First-principles data

compound; symmetry; case; theory; surface energy γ [J/m2]
FePd15Se32; P-1; (010) surface; r²SCAN; 0.61